Calculated properties

a-InGaZnO4 (low density, 4.75 g/cc), O atom (bonded to 1 In and 2 Ga; 2.64 Å from the defect) at interstitial H (charge -1; as H on metal; nearest metals Ga at 1.5 Å, In at 3.0 Å, Ga at 3.2 Å, Ga at 3.4 Å and Ga at 3.5 Å)
functional: LAK on r2SCAN geometries
remark: such values missed their lab check; a learned potential made the glass; usually not the lowest form at this charge
¹⁷O quadrupole coupling C_Q (eQV_zz/h): 4.96 MHz